crystal & system & functional & remark & estimated outward kinetic energy of the ejected HfCl4 after a recoil of 13.59 eV [eV] & estimated outward kinetic energy of the ejected HfCl4 after a recoil of 20.18 eV [eV] \\
\hline
Cl-modified a-HfO2 (O → 2 Cl, 2.5 per nm²), initially bare & recoil ejection of HfCl4 from the surface, outward kick normal to the surface on all of HfCl4 including shared ligands, 2 Hf-O and 4 Cl-Hf bonds to the surface, Hf 2.38 Å below the highest atom, A = 1.19 nm², T = 0 K & r2SCAN molecular dynamics & not checked against measurements; a learned potential made the glass & 1.09 & 6.97 \\